Computed values

ωB97M(2)//PBE0-D3(BJ) predicts that the gas-phase reaction HfCl4 + H2O → HfCl3(OH) + HCl (remark: not checked against measurements) has a molar enthalpy of reaction, Δ_rH_m, at 298 K of 11.0 kJ/mol.

PW6B95-D3(BJ)//ωB97X-D3(BJ) predicts that the gas-phase protolysis CoCp2 + HCl → CoCpCl + CpH (remark: the same calculation in ωB97M-V missed its lab check on transition metals' reaction enthalpies) has a H(products) − H(reactants) at 298 K of 6.8 kJ/mol.

PW6B95-D3(BJ)//ωB97X-D3(BJ) predicts that the gas-phase ligand exchange Ru(C2H5)Cp(CO)2 + AlH3 → RuHCp(CO)2 + AlH2(C2H5) (remark: not checked against measurements) has a H(products) − H(reactants) at 298 K of -57.8 kJ/mol.

CCSD(T)//ωB97X-D3(BJ) gives the vapor-phase conversion of W(CO)5 into WH(OH)(CO)5 via H2O oxidative addition (remark: the same calculation in ωB97M-V missed its lab check on transition metals' reaction enthalpies) a H(products) − H(reactants) at 298 K of -23.0 kJ/mol.

ωB97M-V//ωB97X-D3(BJ) predicts that the gas-phase reaction Si(CH3)3(NHSi(CH3)3) + cyclo[NHSiH2NHSiH2] → Si(CH3)3(cyclo[NSiH2NHSiH2]) + Si(CH3)3(NH2) (second reactant: a molecular model of a silazane ring of two Si; surface modeled: silicon nitride) (remark: not checked against measurements; a structure keeps a stray imaginary mode) has a H(products) − H(reactants) at 298 K of -11.9 kJ/mol, a free enthalpy of reaction ΔrG at 100 °C and 1 bar of -23.6 kJ/mol, a free enthalpy of reaction ΔrG at 200 °C and 1 bar of -26.6 kJ/mol, a free enthalpy of reaction ΔrG at 300 °C and 1 bar of -29.5 kJ/mol and a free enthalpy of reaction ΔrG at 400 °C and 1 bar of -32.4 kJ/mol.

CCSD(T)//PBE0-D3(BJ) gives the gas-phase reaction Ti(N(CH3)2)3Cp → Ti(CH3NCH2)(N(CH3)2)Cp + HN(CH3)2 (remark: not checked against measurements) a 298 K enthalpy of reaction of 160.8 kJ/mol.

RPBE//PBE0-D3(BJ) gives the gas-phase reaction AlH2(acac) → AlH(CH3C(O)CHC(CH2)O) + H2 (acac: acetylacetonate) (remark: the same calculation in ωB97M-V missed its lab check) a 298 K enthalpy of reaction of 105.7 kJ/mol.

ωB97M-V//ωB97X-D3(BJ) predicts that the gas-phase reaction MoF6 + Si(OH)(NH2)3 → Mo(OSi(NH2)3)F5 + HF (second reactant: a molecular model of a silanol on nitride; surface modeled: silicon nitride) (remark: not checked against measurements) has a H(products) − H(reactants) at 298 K of -39.5 kJ/mol, a free enthalpy of reaction ΔrG at 100 °C and 1 bar of -30.0 kJ/mol, a free enthalpy of reaction ΔrG at 200 °C and 1 bar of -26.7 kJ/mol, a free enthalpy of reaction ΔrG at 300 °C and 1 bar of -23.4 kJ/mol and a free enthalpy of reaction ΔrG at 400 °C and 1 bar of -20.0 kJ/mol.